First-principles data

With DFT-r2SCAN, we obtain for Zn$_{2}$SnGeN$_{4}$ (space group I$\bar{4}$, #82) an electrons per atom (filled shells, Ge 4s) of 1.0, a band centre from the valence band top (filled shells, Ge 4s) of -10.74 eV, an electrons per atom (filled shells, Ge 4p) of 1.2, a band centre from the valence band top (filled shells, Ge 4p) of -4.35 eV, an electrons per atom (filled shells, N 2p) of 4.5 and a band centre from the valence band top (filled shells, N 2p) of -3.00 eV.